Calculated properties

Task: estimate the HSE06 hybrid DFT result for As15B2Ge2In13S64 [No. 1].
Answer: theoretical band-gap energy 2.8 eV

Task: estimate the band alignment (HSE06, as a correction to r2SCAN) result for the (111) face of gadolinium magnesium hafnium oxide (Gd2MgHfO6) [No. 14] (against: GaAs).
Answer: conduction-band discontinuity ΔE_C with respect to GaAs (HSE06 hybrid functional) 2.66 eV, HSE06 VBO for holes coming from GaAs 2.33 eV and limiting band-offset barrier for carriers from GaAs at the most stable face (HSE06) 2.33 eV

Task: estimate the r2SCAN+rVV10 result for nickel tungsten molybdenum sulfide (NiW4Mo3S14) [No. 146].
Answer: atomic volume 18 Å³ per atom

Task: estimate the DFT-LDA result for the (010) surface of YPd4HgCd [Cmmm].
Answer: work function 4.7 eV

Q: What does r2SCAN meta-GGA give for the (121) face of lanthanum aluminum oxide (LaAlO3) [No. 74]?
A: The VBM depth below vacuum is 6.4 eV.

Q: What does r2SCAN+rVV10 give for TlCu2GeTe4 [I-42m]?
A: The magnetic moment is 0.0 μB per atom.

Task: estimate the r2SCAN meta-GGA result for ordered Sn0.75Ge0.25O2 [No. 15].
Answer: atomic volume 11 Å³ per atom

Q: What does r2SCAN+rVV10 give for EuGe15SiTe31 [P1] (remark: the magnetic order is undecided)?
A: The magnetic moment is 0.1 μB per atom.

Q: What does r2SCAN+rVV10 give for actinium oxide (AcO) [No. 156]?
A: The magnetic moment is 0.0 μB per atom.

Task: estimate the r2SCAN meta-GGA result for CsFe14Co12Ga4 [P4/mmm].
Answer: atomic volume 14 Å³ per atom

Task: estimate the r2SCAN+rVV10 result for Cu3ZnTi24Se48Br [Pm].
Answer: atomic volume 24 Å³ per atom

Task: estimate the HSE06 hybrid DFT result for F16HgO16P8TcTl6 [No. 12].
Answer: theoretical band-gap energy 3.1 eV